DFT results

r²SCAN run on zinc-blende GeSi [F-43m], Re on Ge's site, ordered model, charge -1 finished: shortest Re–Si distance around Re (×4) = 2.34 angstrom, force constant k of the Re–Si stretch (4 nearest Si atoms) = 12.3 eV/Å²